According to r²SCAN+rVV10, orthorhombic InCaBaN (Cmcm) has an unscreened intraband plasma energy of 2.30 eV, a lowest principal unscreened plasma frequency of 0.40 eV, a lowest bulk plasmon energy of 4.72 eV, a width Δ(ħω) of the transparency band above the plasmon of 0.00 eV, an α_s (opaque sample) of 59 % and a T_vis of a 10 nm film of 32 %. According to r²SCAN+rVV10, La4Ag3Sb8 (I-42m) has an unscreened intraband plasma energy of 4.23 eV, a lowest principal unscreened plasma frequency of 2.15 eV, a lowest bulk plasmon energy of 13.64 eV, an α_s (opaque sample) of 48 %, a T_vis of a 10 nm film of 33 % and a hyperbolic window width of 0.00 eV. According to r²SCAN, tetragonal Pd2MgCa (P4/mmm) has an unscreened intraband plasma energy of 5.43 eV, a lowest principal unscreened plasma frequency of 4.00 eV, a lowest bulk plasmon energy of 10.31 eV, a localized surface plasmon resonance quality factor −ε_1/ε_2 at 633 nm of 1.1, an α_s (opaque sample) of 28 % and a T_vis of a 10 nm film of 43 %. According to r²SCAN, Cr2MnAl (Immm) has an unscreened intraband plasma energy of 2.58 eV, a lowest principal unscreened plasma frequency of 2.26 eV, a lowest bulk plasmon energy of 16.26 eV, an α_s (opaque sample) of 49 %, a T_vis of a 10 nm film of 24 % and a hyperbolic window width of 0.00 eV.